DFT results

When NiRh4Zn2Sn (space group P4/mmm, #123) is calculated with r²SCAN, the principal EFG component Vzz at the Sn site is 0.59 ×10²¹ V/m² and the asymmetry parameter η of the Sn EFG tensor is 0.00.
When YbIrGe (space group Pnma, #62) is calculated with r²SCAN, the magnitude of the Yb spin magnetic moment with spin-orbit coupling is 0.26 μB.
We ran r²SCAN on Sc3Zr2Ni2 (space group C2/m) and found that its Ni quadrupolar coupling magnitude is 17.8 MHz and its max. NQR freq. (Ni) is 9.04 MHz.
We ran r²SCAN on Sr2PtTeO6 (space group C2/m, #12) and found that its C44 is 89.2 GPa, its C55 is 33.3 GPa, its C66 is 23.3 GPa, its C15 is 1.5 GPa, its C25 is 8.8 GPa and its C35 is 37.2 GPa.
When Sr2GaSbSe5 (space group Cmc21, #36) is calculated with r²SCAN+rVV10, the bulk modulus is 45 GPa.
When C26H24Cl6N2O2Pt (space group P-1) is calculated with r²SCAN+rVV10, the occupation n_2p per N atom is 3.5, the barycentre of the filled part of the N 2p band referenced to the valence band edge Ev is -7.00 eV, the occupation n_1s per H atom is 0.6, the barycentre of the filled part of the H 1s band referenced to the valence band edge Ev is -6.11 eV, the occupation n_5d per Pt atom is 8.0 and the barycentre of the filled part of the Pt 5d band referenced to the valence band edge Ev is -3.48 eV.
We ran r²SCAN+rVV10 shifted to the HSE06 gap on InSbSe3 (space group Cmc21) and found that its refractive index along the a axis at 589 nm is 3.66, its refractive index n along [010] at λ = 589 nm is 4.22 and its refractive index for 589 nm light polarised parallel to the c-axis is 3.51.
We ran r²SCAN+U on CrVAsO6 (space group P42nm) and found that its principal EFG component Vzz at the Cr site is 1.12 ×10²¹ V/m², its asymmetry parameter η of the Cr EFG tensor is 0.87, its Cr quadrupolar coupling magnitude is 4.07 MHz, its max. NQR freq. (Cr) is 2.28 MHz, its principal EFG component Vzz at the V site is 9.48 ×10²¹ V/m² and its asymmetry parameter η of the V EFG tensor is 0.10.